DFT results

r2SCAN+rVV10 gives magnesium cluster containing 6 atoms, supported on silver(111) (lowest-energy 2D structure, lying flat) a minimum Mg-Mg interatomic distance in the cluster of 3.09 Å, a d_min(Ag_surf) of 2.65 Å, a total Bader charge of the cluster of 5.11 e, a net Hirshfeld spin moment of the cluster of 0.0 μB and a cluster–support adhesion energy, E_adh (gas-phase cluster fixed in the adsorbed geometry as reference, positive for binding) of 8.48 eV.

r2SCAN+rVV10 gives a cluster of 5 Mg atoms on the bare monoclinic HfO2(-111) surface (lowest-energy 2D structure, lying flat) a minimum Mg-Mg interatomic distance in the cluster of 2.87 Å, a d_min(O_surf) of 1.94 Å, a net Hirshfeld spin moment of the cluster of 0.1 μB and a cluster–support adhesion energy, E_adh (gas-phase cluster fixed in the adsorbed geometry as reference, positive for binding) of 5.82 eV.